Simulation summary

RPBE predicts that the (0001) TiTa4S10 surface (R3m, No. 160) has an adsorption energy of OH by RPBE of 1.48 eV.

RPBE gives the (011) surface of MnP-type IrSi (Pnma) an adsorption energy of OH by RPBE of -0.99 eV.

RPBE predicts that the (110) Heusler Cu2ZrAl surface (Fm-3m, No. 225) has an adsorption energy of OH by RPBE of -1.41 eV, an adsorption energy of Cl by RPBE of -2.06 eV and an adsorption energy of Cl less that of OH by RPBE of -0.647 eV.

RPBE gives the (310) surface of Cu3Ir4O12 (Im-3) an adsorption energy of OH by RPBE of 0.29 eV, an adsorption energy of OOH by RPBE of 3.32 eV and an adsorption energy of OH less that of OOH by RPBE of -3.034 eV.

RPBE predicts that the (0001) D8₈ Mn5Si3 surface has an adsorption energy of OH by RPBE of -0.58 eV, an adsorption energy of OOH by RPBE of 2.61 eV and an adsorption energy of OH less that of OOH by RPBE of -3.188 eV.

RPBE predicts that In4GeSb2Te (I-42m) has an adsorption energy of OH by RPBE of 0.43 eV and an adsorption energy of H less that of OH by RPBE of 0.04 eV.

RPBE gives the (001) surface of distrontium rhodate (Sr2RhO4) (I4_1/acd, No. 142) an adsorption energy of OH by RPBE of 0.88 eV.

RPBE predicts that the (111) surface of MgCu4Sn (F-43m) has an adsorption energy of OH by RPBE of -0.06 eV, an adsorption energy of Cl by RPBE of -1.18 eV and an adsorption energy of Cl less that of OH by RPBE of -1.115 eV.

RPBE predicts that the (100) AgRhTe4 surface (P2/m, No. 10) has an adsorption energy of OH by RPBE of 0.61 eV, an adsorption energy of OOH by RPBE of 3.91 eV and an adsorption energy of OH less that of OOH by RPBE of -3.299 eV.

RPBE predicts that the (001) surface of ScHf4TaGe4 (P4/m) (slab: large) has an adsorption energy of OH by RPBE of -2.312 eV.

RPBE predicts that the (001) ScCo2Si2 surface (I4/mmm, No. 139) has an adsorption energy of OH by RPBE of -1.15 eV, an adsorption energy of Cl by RPBE of -1.91 eV and an adsorption energy of Cl less that of OH by RPBE of -0.761 eV.

RPBE predicts that the (10-11) surface of Ni3Se8 (R-3) (slab: large) has an adsorption energy of OH by RPBE of 1.01 eV, an adsorption energy of OOH by RPBE of 4.29 eV and an adsorption energy of OH less that of OOH by RPBE of -3.276 eV.

RPBE gives the (0001) surface of merenskyite (palladium ditelluride) an adsorption energy of OH by RPBE of 1.03 eV, an adsorption energy of OOH by RPBE of 4.33 eV and an adsorption energy of OH less that of OOH by RPBE of -3.3 eV.

RPBE gives the (11-20) LiCu2Sn surface (P6_3/mmc, No. 194) an adsorption energy of OH by RPBE of -0.86 eV.

RPBE gives the (111) TiAuGa2 surface (P4/mmm, No. 123) an adsorption energy of OH by RPBE of -0.89 eV.

RPBE gives the (010) Mn6AlSi surface (C2/m, No. 12) (slab: large) (remark: relaxed again to an a axis 14% shorter than its try's) an adsorption energy of OH by RPBE of -0.79 eV.